- GaN, substitutional Sc on the Ga site (Sc(Ga)), on 1 of 18 sublattice sites: PBEsol E_onset (α = 10 μm⁻¹) 3.515 eV, optical reflectivity at a wavelength of 589 nm 20.96 %, optical constant n at 589 nm 2.689, k at 589 nm 0.025, optical constant n at 193 nm 2.598
- La2Pt3AuAl4 (space group P-4m2, tetragonal), neutral Au vacancy defect (Vac(Au)), 40-site supercell, all Δμ = 0 relative to the elemental phases: PET-OMat-S (machine-learned potential) E_form 1.24 eV
- TaMnFeSn (space group F-43m, cubic), (110)-oriented surface, 12.9 Å thick layer: MS1 electron work function 4.44 eV
- La2PdO2 (space group I4/mmm, tetragonal): AM05 harmonic mean of the directional hole effective masses 0.161 mₑ
- HfWSi (space group Pnma, orthorhombic), substitutional Ta on the Hf site (Ta(Hf)), on 1 of 8 sublattice sites: r²SCAN unit-cell parameter a 6.885 Å, cell length b 3.490 Å, cell length c 8.139 Å, mean dopant-site bond length (CN = 15) 3.054 Å, relative change in mean atomic volume -0.870 %
- La2Pd4BiSb3 (space group P-4m2, tetragonal), neutral native Sb interstitial (Sb(i)), 30-atom simulation cell: HSE06 density of states within about 0.4 eV of the Fermi energy 0.342 states/eV per atom
- La4PdPt3P2As2O4 (space group Fmm2, orthorhombic): PBEsol density of states within about 0.4 eV of the Fermi energy 0.413 states/eV per atom
- Ag2Pd4Al (space group P1, triclinic): r²SCAN mean nearest-neighbour (NN) distance of palladium for a coordination number of 12 2.791 Å